formula, space group, system, functional, remark, E_form [eV]
rhombohedral Cd₆ZnS₂Se₅, "R3m, #160", "neutral cadmium vacancy (site 1 of 6), 42-atom supercell, referenced to the pure elements", r2SCAN, -, 3.8
Na2AgTlF6, R3, "neutral Tl interstitial, 30-atom cell, from the pure elements", AM05, doubtful: it includes the strain energy of another functional's geometry, 0.3
hexagonal Zr₄InSiC₂, "P6̄m2, #187", "neutral antisite zirconium on the indium sublattice, 32-atom supercell, referenced to the pure elements", HSE06, doubtful: it includes the strain energy of another functional's geometry, 1.6
monoclinic Cd₅S₂Se₃, "Cm, #8", "neutral selenium vacancy (site 2 of 3), 30-atom supercell, referenced to the pure elements", LDA, -, 2.5
tetragonal Ga₅PSb₄, "I4̄, #82", "neutral antisite gallium on the phosphorus sublattice, 40-atom supercell, referenced to the pure elements", r2SCAN, doubtful, 1.7
Rh4Ni, I4/mmm, "neutral Rh vacancy (next to 4 Ni and 8 Rh), 25-atom cell, Rh-rich", HSE06, doubtful: it includes the strain energy of another functional's geometry, 1.9
tetragonal Ba₂MgAl₃Ge₄, "P4̄m2, #115", "neutral aluminum vacancy (4-fold site), 30-atom supercell, referenced to the pure elements", HSE06, doubtful: it includes the strain energy of another functional's geometry, -0.4
monoclinic Sc₄InAlN₆, "P2/m, #10", "neutral nitrogen vacancy (site 2 of 4), 24-atom supercell, referenced to the pure elements", LDA, doubtful: it includes the strain energy of another functional's geometry, 3.0
orthorhombic Ti₂TaAl₃, "Cmmm, #65", "neutral aluminum vacancy (next to 4 Al, 4 Ta and 4 Ti), 36-atom supercell, referenced to the pure elements", r2SCAN, doubtful, 3.1
hexagonal Gd₃CuSnS₇, "P6₃, #173", "neutral gadolinium vacancy, 24-atom supercell, referenced to the pure elements", r2SCAN, doubtful: it includes the strain energy of another functional's geometry, 8.5
MgCdZnO3, C2/m, "neutral Cd-on-Zn antisite, 36-atom cell, from the pure elements", PBEsol, -, 1.0
tetragonal Ag₇Cu, "I4/mmm, #139", "neutral copper vacancy, supercell of 32 atoms, under silver-rich conditions", r2SCAN, -, 0.8
orthorhombic TiCo₆Al₅, "Cmmm, #65", "neutral cobalt vacancy (next to 6 Al and 2 Ti), 36-atom supercell, referenced to the pure elements", r2SCAN, -, 1.0
orthorhombic In₂Ga₂P₃As, "Amm2, #38", "neutral gallium vacancy (next to 2 As and 2 P), 32-atom supercell, referenced to the pure elements", r2SCAN, -, 4.1
triclinic Ge₆STe₅, "P1, #1", "neutral antisite tellurium on the germanium sublattice (site 5 of 6), 24-atom supercell, referenced to the pure elements", PBEsol, doubtful, 0.9
orthorhombic Sn₄GeSi₃, "Amm2, #38", "neutral tin vacancy (next to 2 Si and 2 Sn), 32-atom supercell, referenced to the pure elements", PET-MAD-S 1.6+D3(BJ) (machine-learned potential), -, 2.6